Simulation summary

formula  symmetry  system  theory  remark  result
amorphous gallium-zinc oxide (1:2 Ga:Zn)  -  O atom (bonded to 2 Ga and 1 Zn; to 1 Ga and 2 Zn without the defect; 2.79 Å from the defect) at interstitial H (charge -1; as H on metal; nearest metals Ga at 1.5 Å, Ga at 2.6 Å, Zn at 2.9 Å, Zn at 3.0 Å and Ga at 3.1 Å)  HSE06 on r²SCAN geometries  such values missed their lab check; a learned potential made the glass; usually not the lowest form at this charge; includes a lasting rearrangement of the glass  ¹⁷O C_Q 5.17 MHz
beta-Ga2O3  C2/m  Cl on O's site next to Zn on Ga's site, in its lowest form at each charge  hybrid DFT (HSE06)  not checked against measurements  lowest of the three principal elastic dipole components, charge +2, Fermi level pinned to the VBM (positive = lattice dilation) 6.6 eV; second-largest principal value of the elastic dipole tensor Pij at q = +2 with the Fermi level at the valence band edge (positive sign for expansion) 18.5 eV; highest principal component of the elastic dipole tensor, P_max (charge state +2, Fermi level at the valence band maximum, positive for expansion of the host) 20.9 eV
tetragonal SrTiO3  I4/mcm, tetragonal  Rh atom occupying a Ti lattice site (Rh_Ti), charge 0, spin 1/2, about C1 symmetry, nucleus: Rh with 6 O at 1.93 to 2.01 Å, part of the defect and with the most spin  hybrid DFT (HSE06)  transition-metal guests' couplings missed their lab check; some of the distortion may be the host's own; the orbital term is left out, and may be large  smallest-magnitude principal value of the ¹⁰³Rh hyperfine tensor 17.7 MHz; principal component of the ¹⁰³Rh A tensor intermediate in absolute value 17.9 MHz; largest-magnitude eigenvalue of the ¹⁰³Rh hyperfine tensor A 88.9 MHz; core-polarisation contribution to the isotropic ¹⁰³Rh hyperfine constant 14.0 MHz
isolated slab with 8 metal-atom layers built from bulk ferroelectric Pca21 HfO2 in the (101) orientation  -  polar axis: c, adsorbate: O as peroxide, atoms added per face per cell: 1, cell area: 36 Å²  r²SCAN on r²SCAN+rVV10 geometries  not checked against measurements; includes the effect of the field from its faces' net charge; the bare film is only metastable; it may have no barrier to the lower form; only metastable  chemisorption energy per O from O2 as a peroxo species on the bare film (negative when favoured) -0.317 eV
a-InGaZnO (In:Ga:Zn = 2:1:2)  -  O atom (bonded to 2 In and 1 Zn; 3.69 Å from the defect) at an O vacancy (charge +2; the missing O was bonded to 3 In and 1 Zn; nearest metals Zn at 2.0 Å, In at 2.2 Å, In at 2.6 Å, Zn at 2.8 Å and In at 3.2 Å)  DFT (r2SCAN)  not checked against measurements; a learned potential made the glass; without the cell's charged background, about 0.2 eV higher per unit of positive charge; with the core hole its sign may differ  O 1s BE shift (initial state only) vs. mean O BE of the defect-free film -0.53 eV; initial-state O 1s core-level binding energy shift relative to the same atom in the defect-free structure -0.18 eV
initially bare Rh(111), after adsorbing 12.1 O per nm²  -  reaction H2O(g) → O(surface) + H2(g), 0.75 nm² cell  r²SCAN+rVV10  this method missed its lab check; a rebuilt layer, which a real surface needn't reach; r2SCAN+rVV10's magnetism here may be an artefact  integral reaction energy at this coverage, averaged from zero coverage 0.72 eV
Ge4SeS3  P-1, triclinic  Te atom occupying a S lattice site (Te_S), ordered-alloy cell, site 2i, Ge coordination number 3, mean interatomic distance to these Ge atoms 2.43 Å  hybrid DFT (HSE06)  -  stable dopant charge state q (the only one) 0.00 e
monoclinic (P21/c) HfO2 with Al on 9.38% of the cation sites and P on 9.38% of the cation sites  -  stress-free, one quasi-random Hf26Al3P3O64 cell  r²SCAN+rVV10  not checked against measurements  shortest axis of the pseudocubic unit cell 5.043 angstrom; bpc (apc ≤ bpc ≤ cpc) 5.158 angstrom; longest pseudocubic lattice parameter 5.326 angstrom
F single adatom on wurtzite-structure ZnO (10-10), no adsorbates  -  -  rev-vdW-DF2  not checked against measurements  energy change on adsorbing an isolated atom on the surface (negative if bound) -3.060 eV
wurtzite CdS (P63mc) with In on 6.25% of the Cd sites (1.2×10²¹ cm⁻³)  -  periodic array of neutral dopants, at the undoped r2SCAN+rVV10 lattice, no spin-orbit coupling  HSE06 on r²SCAN geometries  not checked against measurements  calculated band gap of the pristine host 2.215 eV
gaseous Rh(OH)3F3  -  -  r²SCAN-D4//ωB97X-D3(BJ)  the doublet is spin-contaminated, so the true gap may be twice this  E(S = 1/2) − E(S = 3/2) -1.7 kJ mol⁻¹
bare Mo(110)  -  surface Mo atom (bonded to 10 Mo, and to O of the adsorbate; 0.2 Å above the adsorbate-free surface's top heavy atom; one of 3 alike) beside intact adsorbed Hf(OtBu)4, coverage 0.65 per nm²  RPBE ΔSCF on r²SCAN+rVV10 geometries  its lab check passed, but had no case like this  Mo 3d5/2 core-level binding energy relative to EF (calibrated against one experimental peak) 227.92 eV; XPS chemical shift of Mo 3d5/2 from the substrate component 0.02 eV
amorphous Al2O3 film on bixbyite-phase In2O3(001)  -  O atom (bonded to 4 Al at 1.86 to 1.95 Å; 5.0 Å from the defect's centre; 5.2 Å into the amorphous Al2O3 from the interface) at an O vacancy (charge +2; 1.9 Å into the amorphous Al2O3 from the interface) in a stack  r²SCAN ΔSCF on HSE06 geometries  atoms' shifts narrowly missed their lab check; one small model of the interface; includes a wider rearrangement of the stack  XPS binding-energy shift of O 1s from the same atom's defect-free value 1.50 eV
(101) face of alpha-cristobalite SiO2 carrying 4.9 hydroxyls per square nanometre as single silanols  -  N atom (in C4H12NO3Si; bonded to 2 C and Si; accepting an H bond from O) of the adsorbed product of the step O-SiH2(NEt2)* + O3 → O-SiH(NEt2)(OOOH)* (earlier: SiH2(NEt2)2 binds at O-H and loses NEt2 as HNEt2), areal coverage of 0.61 per square nanometer  r²SCAN ΔSCF on r²SCAN+rVV10 geometries  its lab check passed, but had no case like this; the product may have lower forms  N 1s core ionization energy (relative to the vacuum level of the surface with no adsorbate, calibrated using one experimental peak) 404.36 eV
amorphous indium-zinc oxide (2:1 In:Zn)  -  In atom (bonded to 5 O; 2.63 Å from the defect) at two interstitial H from a split H2 (charge 0; as one H on metal and a hydroxyl; the metals nearest to either H are Zn at 1.7 Å, In at 2.1 Å, In at 2.6 Å, In at 2.8 Å and In at 2.9 Å)  HSE06 on r²SCAN geometries  such values missed their lab check, which had only other elements; a learned potential made the glass  C_Q (e²qQ/h) of ¹¹⁵In -341 MHz
wurtzite AlN  P63mc  Si on Al's site next to a vacancy of Al, charge -1, spin 1/2, about C1 symmetry, nucleus: Al with 4 N at 1.87 to 1.90 Å, 1.87 Å from the atom with the most spin, the lower in isotropic coupling's size of 2 such  hybrid DFT (HSE06)  the isotropic part lacks core polarization  principal ²⁷Al hyperfine coupling of smallest magnitude -26.0 MHz; ²⁷Al principal hyperfine constant Aii (middle in magnitude) -29.5 MHz; largest-magnitude principal value of the ²⁷Al hyperfine tensor -30.1 MHz